compound	space group	system	functional	remark	most negative stable charge state [e]
rhombohedral LaAlO3	R-3c	Ca on La's site next to a vacancy of Al	HSE06	a level of Ca_La–v_Al may be missing; shallow levels aren't counted	-4